DFT results

- bare Mo(110) surface, reaction C2H3O* + H2O → C2H4O + OH* at a full inhibitor layer of acetic acid (bound by AcOH → C2H3O* + O* + ½ H2; 3.9 per nm²), 1.54 nm² cell, gas at 10 Pa: transition-state theory on optB88-vdW//r2SCAN+rVV10 (remark: r2SCAN+rVV10 missed its lab check on layers' densities and losses) Arrhenius activation energy referenced to the adsorbed state at 250 °C 0.75 eV, log10 of the rate constant from the adsorbed state in s⁻¹ at 250 °C 2.8, base-10 logarithm of the reverse rate coefficient in s⁻¹ at 250 °C 5.4, Arrhenius activation energy for desorption of the gaseous product at 250 °C 0.99 eV, log10 of the desorption rate constant of the gaseous product in s⁻¹ at 250 °C 9.0, log10 γ (γ = reaction probability per collision) at 250 °C -8.5
- a-SiO2 with an OH site density of 4.1 sites/nm², reaction C3H9Si* + H2O → C3H10OSi + H* at a full inhibitor layer of (dimethylamino)trimethylsilane (bound by SiMe3(NMe2) + H* → SiC3H9* + C2H7N; 2.8 per nm²), 1.45 nm² cell, gas at 10 Pa: transition-state theory on rev-vdW-DF2//r2SCAN+rVV10 (remark: r2SCAN+rVV10 missed its lab check on layers' densities and losses; one patch of a glass that a learned potential made; the slab has a lower form) Arrhenius activation energy referenced to the adsorbed state at 250 °C 1.59 eV, log10 of the rate constant from the adsorbed state in s⁻¹ at 250 °C -3.8, base-10 logarithm of the reverse rate coefficient in s⁻¹ at 250 °C -1.2, log10 γ (γ = reaction probability per collision) at 250 °C -15.5
- amorphous Si3N4 with 4.3 NH2 and 4.3 NH per nm², reaction N-H* + HfCp(NMe2)3 → N-Hf(C5H5)(NMe2)2* + HNMe2 (HfCp(NMe2)3 = (cyclopentadienyl)tris(dimethylamido)hafnium) at a full inhibitor layer of 1,2,4-triazole (bound by triazole + NH2* → C2H2N3* + NH3; 3.4 per nm²), 1.16 nm² cell, gas at 10 Pa: transition-state theory on HSE06-D3(BJ)//r2SCAN+rVV10 (remark: not checked against measurements; an unconfirmed saddle; its edge-sharing tetrahedra may be unusually reactive; one patch of a glass that a learned potential made; the slab has a lower form; with estimated vibrations) Arrhenius activation energy referenced to the adsorbed state at 250 °C 0.64 eV, log10 of the rate constant from the adsorbed state in s⁻¹ at 250 °C 6.9, log10 γ (γ = reaction probability per collision) at 250 °C -6.8
- hydroxylated (-111) surface of monoclinic HfO2 with terminal and bridging OH coverages of 2.3 and 2.3 nm⁻², respectively, reaction O-H* + Hf(NMe2)4 → O-Hf(NMe2)3* + HNMe2 (Hf(NMe2)4 = tetrakis(dimethylamido)hafnium), 1.31 nm² cell, gas at 10 Pa: transition-state theory on r2SCAN+rVV10 (remark: this method missed its lab check on sticking probabilities) Arrhenius activation energy referenced to the adsorbed state at 250 °C 0.20 eV, log₁₀ of the Arrhenius prefactor for the surface reaction starting from the adsorbed state, in s⁻¹, at 250 °C 12.7, log10 of the rate constant from the adsorbed state in s⁻¹ at 250 °C 10.8, base-10 logarithm of the reverse rate coefficient in s⁻¹ at 250 °C 11.0, log10 γ (γ = reaction probability per collision) at 250 °C 0.0
- bare W(110) surface, reaction C6H18NSi2* + H2O → SiMe3(NHSiMe3) + OH* at a full inhibitor layer of hexamethyldisilazane (bound by SiMe3(NHSiMe3) → Si2C6H18N* + ½ H2; 2.0 per nm²), 1.48 nm² cell, gas at 10 Pa: transition-state theory on optB88-vdW//r2SCAN+rVV10 (remark: r2SCAN+rVV10 missed its lab check on layers' densities and losses; a higher saddle may lie on the way; includes a rearrangement of the surface; some of the layer's molecules broke further as it was packed) Arrhenius activation energy referenced to the adsorbed state at 250 °C 0.61 eV, log10 of the rate constant from the adsorbed state in s⁻¹ at 250 °C 9.5
- a-Al2O3 with an OH site density of 7.2 sites/nm², reaction [C11H19O2]* + Mo(CO)6 → [C11H19O2]Mo(CO)5* + CO at a full inhibitor layer of 2,2,6,6-tetramethyl-3,5-heptanedione (enol) (bound by Hthd + OH* → C11H19O2* + H2O; 1.8 per nm²), 1.11 nm² cell, gas at 10 Pa: transition-state theory on rev-vdW-DF2//r2SCAN+rVV10 (remark: not checked against measurements; one patch of a glass that a learned potential made; the slab has a lower form; with estimated vibrations) Arrhenius activation energy referenced to the adsorbed state at 250 °C 1.97 eV, log10 of the rate constant from the adsorbed state in s⁻¹ at 250 °C -6.7, base-10 logarithm of the reverse rate coefficient in s⁻¹ at 250 °C 7.1, log10 γ (γ = reaction probability per collision) at 250 °C -21.0
- bare Ru(0001) surface, reaction SiMe2(nOct)(NMe2) → C12H28NSi* + H* (by C-H scission; SiMe2(nOct)(NMe2) = (dimethylamino)dimethyl(octyl)silane), 1.57 nm² cell, gas at 10 Pa: transition-state theory on optB88-vdW//r2SCAN+rVV10 (remark: r2SCAN+rVV10 missed its lab check on sticking probabilities; crowded by its periodic images) Arrhenius activation energy referenced to the adsorbed state at 250 °C 0.34 eV, log10 of the rate constant from the adsorbed state in s⁻¹ at 250 °C 8.9, base-10 logarithm of the reverse rate coefficient in s⁻¹ at 250 °C 5.8, log10 γ (γ = reaction probability per collision) at 250 °C 0.0
- model native oxide of W: a-WO3, 4.1 OH nm⁻², reaction MoCl5 → MoCl4* + Cl* at a full inhibitor layer of (dimethylamino)trimethylsilane (bound by SiMe3(NMe2) + H* → SiC3H9* + C2H7N; 2.7 per nm²), 1.46 nm² cell, gas at 10 Pa: transition-state theory on optB88-vdW//r2SCAN+rVV10 (remark: not checked against measurements; a higher saddle may lie on the way; an unconfirmed saddle; one patch of a glass that a learned potential made; with estimated vibrations) Arrhenius activation energy referenced to the adsorbed state at 400 °C 1.12 eV, log10 of the rate constant from the adsorbed state in s⁻¹ at 400 °C 2.7, log10 of the site-normalised forward rate (s⁻¹) at 400 °C, reverse step neglected -6.0
- bare TiN(100), reaction Hf(NMe2)4 → C8H23HfN4* + H* (by C-H scission, on the surface's metal atoms; Hf(NMe2)4 = tetrakis(dimethylamido)hafnium), 1.16 nm² cell, gas at 10 Pa: transition-state theory on rev-vdW-DF2//r2SCAN+rVV10 (remark: this method missed its lab check on sticking probabilities; crowded by its periodic images) Arrhenius activation energy referenced to the adsorbed state at 250 °C 0.86 eV, log10 of the rate constant from the adsorbed state in s⁻¹ at 250 °C 4.0, base-10 logarithm of the reverse rate coefficient in s⁻¹ at 250 °C 6.8, log10 γ (γ = reaction probability per collision) at 250 °C 0.0
- bare C54-TiSi2(001), reaction [C2H6N]* + Ru(tmm)(CO)3 → [C2H6N]Ru(tmm)(CO)2* + CO (Ru(tmm)(CO)3 = tricarbonyl(trimethylenemethane)ruthenium) at a full inhibitor layer of bis(dimethylamino)dimethylsilane (bound by SiMe2(NMe2)2 → SiC4H12N* + C2H6N*; 1.3 per nm²), 1.57 nm² cell, gas at 10 Pa: transition-state theory on r2SCAN+rVV10 (remark: not checked against measurements; a higher saddle may lie on the way; from a constrained structure, not a true saddle; the constraint may raise the top; the slab has a lower form; the true top may be higher; with estimated vibrations) Arrhenius activation energy referenced to the adsorbed state at 250 °C 3.65 eV, log₁₀ of the Arrhenius prefactor for the surface reaction starting from the adsorbed state, in s⁻¹, at 250 °C 13.1, log10 of the rate constant from the adsorbed state in s⁻¹ at 250 °C -22.1, log10 γ (γ = reaction probability per collision) at 250 °C -30.6
- bare Cu(111) surface, reaction [C4H9S]* + AlCl3 → Cl* + [C4H9S]AlCl2 at a full inhibitor layer of butanethiol (bound by BuSH → C4H9S* + ½ H2; 6.1 per nm²), 1.48 nm² cell, gas at 10 Pa: transition-state theory on rev-vdW-DF2//r2SCAN+rVV10 (remark: not checked against measurements; with estimated vibrations) Arrhenius activation energy referenced to the adsorbed state at 250 °C 2.18 eV, log10 of the rate constant from the adsorbed state in s⁻¹ at 250 °C -8.3, base-10 logarithm of the reverse rate coefficient in s⁻¹ at 250 °C 11.7, log10 γ (γ = reaction probability per collision) at 250 °C -21.8
- amorphous Si2N2O slab bearing NH2 (1.7 nm⁻²), OH (3.4 nm⁻²) and NH (3.4 nm⁻²), reaction N-H* + Ge2H6 → N-GeH3* + GeH4, 1.18 nm² cell, gas at 10 Pa: transition-state theory on rev-vdW-DF2//r2SCAN+rVV10 (remark: this method missed its lab check on sticking probabilities; a higher saddle may lie on the way; an approximate top, which may be no true saddle; its edge-sharing tetrahedra may be unusually reactive; one patch of a glass that a learned potential made; the slab has a lower form; with estimated vibrations) Arrhenius activation energy referenced to the adsorbed state at 250 °C 1.61 eV, log10 of the rate constant from the adsorbed state in s⁻¹ at 250 °C -3.6, base-10 logarithm of the reverse rate coefficient in s⁻¹ at 250 °C 0.6, log10 γ (γ = reaction probability per collision) at 250 °C -16.7
- amorphous MoO3 slab with a surface OH density of 4.1 per nm², modeling the native oxide on molybdenum, reaction O-H* + Ru(acac)2(CO)2 → O-Ru(acac)(CO)2* + Hacac (Ru(acac)2(CO)2 = bis(acetylacetonato)dicarbonylruthenium), 1.46 nm² cell, gas at 10 Pa: transition-state theory on optB88-vdW//r2SCAN+rVV10 (remark: r2SCAN+rVV10 missed its lab check on sticking probabilities; an upper limit; from a constrained structure, not a true saddle; one patch of a glass that a learned potential made; with estimated vibrations) Arrhenius activation energy referenced to the adsorbed state at 250 °C 0.69 eV, log10 of the rate constant from the adsorbed state in s⁻¹ at 250 °C 4.4, log10 γ (γ = reaction probability per collision) at 250 °C -3.1
- m-ZrO2(-111) hydroxylated with 4.5 bridging OH nm⁻², reaction C4H12NOSi* + H2 → C4H13NOSi + H* at a full inhibitor layer of bis(dimethylamino)dimethylsilane (bound by SiMe2(NMe2)2 + H* → SiC4H12N* + C2H7N; 2.3 per nm²), 1.33 nm² cell, gas at 10 Pa: transition-state theory on rev-vdW-DF2//r2SCAN+rVV10 (remark: r2SCAN+rVV10 missed its lab check on layers' densities and losses; a higher saddle may lie on the way; with estimated vibrations) Arrhenius activation energy referenced to the adsorbed state at 250 °C 1.63 eV, log10 of the rate constant from the adsorbed state in s⁻¹ at 250 °C -4.2, base-10 logarithm of the reverse rate coefficient in s⁻¹ at 250 °C 13.0, log10 γ (γ = reaction probability per collision) at 250 °C -20.1
- Cu2O(100) with a bridging OH density of 5.6 nm⁻², as a model of the native oxide on Cu, reaction HfI4 → HfI3* + I* (with one of the surface's OH pulled off it and onto the Hf in the product's settled form), 1.43 nm² cell, gas at 10 Pa: transition-state theory on r2SCAN+rVV10 (remark: this method missed its lab check on sticking probabilities; a lower path may exist; includes a rearrangement of the surface; the saddle covers only part of the step) Arrhenius activation energy referenced to the adsorbed state at 250 °C 0.43 eV, log₁₀ of the Arrhenius prefactor for the surface reaction starting from the adsorbed state, in s⁻¹, at 250 °C 12.4, log10 of the rate constant from the adsorbed state in s⁻¹ at 250 °C 8.2
- amorphous TiO2 with 4.1 OH per nm², reaction O-H* + Hf(NMe2)4 → O-Hf(NMe2)3* + HNMe2 (Hf(NMe2)4 = tetrakis(dimethylamido)hafnium) at a full inhibitor layer of pyridine (bound by pyridine + H* → C5H6N*; 1.4 per nm²), less one molecule per cell,, 1.46 nm² cell, gas at 10 Pa: transition-state theory on rev-vdW-DF2//r2SCAN+rVV10 (remark: not checked against measurements; from a constrained structure, not a true saddle; one patch of a glass that a learned potential made; with estimated vibrations) Arrhenius activation energy referenced to the adsorbed state at 250 °C 0.02 eV, log10 of the rate constant from the adsorbed state in s⁻¹ at 250 °C 12.9, base-10 logarithm of the reverse rate coefficient in s⁻¹ at 250 °C 3.7, log10 γ (γ = reaction probability per collision) at 250 °C 0.0